Compound, Space group, Theory, Result
RbIr₄Si₃, P4/mmm, DFT-r2SCAN, 300 K resistivity of 8-nm-wide square nanowires calculated with the r²SCAN functional 26.0 μΩ cm
Hf4Sn3B4, R3m, DFT-r2SCAN, 300 K resistivity of 8-nm-wide square nanowires calculated with the r²SCAN functional 21.3 μΩ cm
LiNi₂Al, Fm3̄m, DFT-r2SCAN, 300 K resistivity of 8-nm-wide square nanowires calculated with the r²SCAN functional 17.2 μΩ cm
Li₄MgInSn₄, P4/mmm, DFT-r2SCAN, 300 K resistivity of 8-nm-wide square nanowires calculated with the r²SCAN functional 13.7 μΩ cm
RbSrAu2Sb2, P-3m1, DFT-r2SCAN, 300 K resistivity of 8-nm-wide square nanowires calculated with the r²SCAN functional 26.5 μΩ cm
K₃H, P3̄m1, DFT-r2SCAN, 300 K resistivity of 8-nm-wide square nanowires calculated with the r²SCAN functional 25.8 μΩ cm
Zr2CTe2, R-3m, DFT-r2SCAN, 300 K resistivity of 8-nm-wide square nanowires calculated with the r²SCAN functional 84.6 μΩ cm
RaPdAs, P6₃/mmc, DFT-r2SCAN, 300 K resistivity of 8-nm-wide square nanowires calculated with the r²SCAN functional 34.9 μΩ cm
MgIr₄Al₃, P4/mmm, DFT-r2SCAN, 300 K resistivity of 8-nm-wide square nanowires calculated with the r²SCAN functional 13.2 μΩ cm; electronic contribution to the thermal conductivity at 300 K 450 W m⁻¹ K⁻¹
NaZn₄Al, P6̄m2, DFT-r2SCAN, 300 K resistivity of 8-nm-wide square nanowires calculated with the r²SCAN functional 20.2 μΩ cm
δ′-dititanium nitride, -, DFT-r2SCAN, 300 K resistivity of 8-nm-wide square nanowires calculated with the r²SCAN functional 50.7 μΩ cm
NiCuSb₂, P3̄m1, DFT-r2SCAN, 300 K resistivity of 8-nm-wide square nanowires calculated with the r²SCAN functional 20.5 μΩ cm
SrCu₂Ge₂, I4/mmm, DFT-r2SCAN, 300 K resistivity of 8-nm-wide square nanowires calculated with the r²SCAN functional 18.1 μΩ cm
CaZn, Pm3̄m, DFT-r2SCAN, 300 K resistivity of 8-nm-wide square nanowires calculated with the r²SCAN functional 21.1 μΩ cm
TiAlB4, P6/mmm, DFT-r2SCAN, 300 K resistivity of 8-nm-wide square nanowires calculated with the r²SCAN functional 22.9 μΩ cm
Sc2RuPt, Fm-3m, DFT-r2SCAN, 300 K resistivity of 8-nm-wide square nanowires calculated with the r²SCAN functional 26.9 μΩ cm